Compound; Space group; System; Method; Valence band maximum below the vacuum level [eV]
(100)-oriented CoIrMn2Si2Ti2 surface; P-4m2; TiMnCoSi termination above TiMnIrSi, from the bulk band edges; HSE; 4.38
Ba2LaNbO6; C2/m; (11-1) surface, ending in O over LaNbO2, from the bulk band edges; HSE; 5.90
LiMn2O4; C2/m; (110) surface, ending in half a plane of Mn over Li, from the bulk band edges; r2SCAN+U; 3.90
(2-12)-oriented F2NbS2 surface; P-1; 2 F (out of SF2) termination above S (out of Nb2S2), SF2, Nb2S (out of Nb2S2), S (out of SF2) and SF2, from the bulk band edges; r2SCAN+rVV10; 6.02